First-principles data

Fe₂Ru₃Ni₃ (Pmmm), -2.4% axial strain in the [010] direction / GGA-PBEsol / net spin moment: 0.77 μB/atom
EuMn6Ga2Sn4 (P6/mmm) / PBE+U / net spin moment: 0.60 μB/atom
FeAg (R-3m), under biaxial strain of +1.6% in the (10-10) plane, other dimensions fixed / GGA-PBE / net spin moment: 1.43 μB/atom
MnFe₂NiGe₂ (P3m1) / GGA-PBEsol / net spin moment: 0.94 μB/atom
HfMn₆Ga₆ (P6/mmm) / GGA-PBEsol / net spin moment: 0.59 μB/atom
MnNiB₂P₂ (Pm), -2.4% (010) biaxial strain / GGA-PBEsol / net spin moment: 0.30 μB/atom
MnSbO₃ (R3m), under biaxial strain of -3% in the (0001) plane, other dimensions fixed / GGA-PBEsol / net spin moment: 0.80 μB/atom
Y₁₂Co₅Bi (Immm) / GGA-PBE / net spin moment: 0.01 μB/atom
EuZn₂PAs (P3m1) / revPBE / net spin moment: 1.40 μB/atom
VSnSe₃S, ultrathin sheet / GGA-PBE / net spin moment: 0.15 μB/atom
LuMn₂BSi (Cmcm) / GGA-PBE / net spin moment: 0.41 μB/atom
FeCoMnNi (Pmmm), -2% axial strain in the [100] direction / GGA-PBEsol / net spin moment: 1.02 μB/atom; vs observed: unstrained FeCoMnNi (fcc, Fm-3m): saturation moment per atom = 0.19 μB (as-cast, not at 0 K)